ordered Mg0.8Zn0.2O (No. 87) was studied in DD-RSH-CAM with spin-orbit coupling, where its calculated smallest vertical gap relative to the band gap E_g, both from DD-RSH-CAM equals 0.29 eV.

zinc-blende Ge0.5Si0.5 (No. 216) was studied in DD-RSH-CAM with spin-orbit coupling, where its calculated smallest vertical gap relative to the band gap E_g, both from DD-RSH-CAM equals 1.50 eV.

CaBi2O4 (C2/m) was studied in DD-RSH-CAM with spin-orbit coupling, where its calculated smallest vertical gap relative to the band gap E_g, both from DD-RSH-CAM equals 0.33 eV.

Within DD-RSH-CAM with spin-orbit coupling, LiCaSb (lithium calcium antimonide) (No. 62) is found to have a calculated smallest vertical gap relative to the band gap E_g, both from DD-RSH-CAM of 0.00 eV.

Sr6N3I2Br (No. 164) was studied in DD-RSH-CAM with spin-orbit coupling, where its calculated smallest vertical gap relative to the band gap E_g, both from DD-RSH-CAM equals 0.17 eV.

ZnInAsTe (No. 24) was studied in DD-RSH-CAM with spin-orbit coupling, where its calculated smallest vertical gap relative to the band gap E_g, both from DD-RSH-CAM equals 0.00 eV.

ZnBeS2 (zinc beryllium sulfide) (No. 160) was studied in DD-RSH-CAM with spin-orbit coupling, where its calculated smallest vertical gap relative to the band gap E_g, both from DD-RSH-CAM equals 0.65 eV.

Within DD-RSH-CAM with spin-orbit coupling, silicon monoselenide (SiSe) (No. 36) is found to have a calculated smallest vertical gap relative to the band gap E_g, both from DD-RSH-CAM of 0.09 eV.

CuHg2AlS4 (copper mercury aluminum sulfide) (No. 121) was studied in DD-RSH-CAM with spin-orbit coupling, where its calculated smallest vertical gap relative to the band gap E_g, both from DD-RSH-CAM equals 0.00 eV.

AgZn3GaS5 (P1) was studied in DD-RSH-CAM with spin-orbit coupling, where its calculated smallest vertical gap relative to the band gap E_g, both from DD-RSH-CAM equals 0.00 eV.

Within DD-RSH-CAM with spin-orbit coupling, CuInSeS (I212121) is found to have a calculated smallest vertical gap relative to the band gap E_g, both from DD-RSH-CAM of 0.00 eV.

GaAl2N3 (gallium aluminum nitride) (No. 8) was studied in DD-RSH-CAM with spin-orbit coupling, where its calculated smallest vertical gap relative to the band gap E_g, both from DD-RSH-CAM equals 0.00 eV.